r2SCAN meta-GGA predicts that oxygen at an interstitial site in tungsten (space group Pm-3n, no. 223) (energetically preferred site, O with 5 neighboring W) has a d_min(O-W) of 2.01 Å and a distance from O to the nearest ideal W lattice site of 1.79 Å.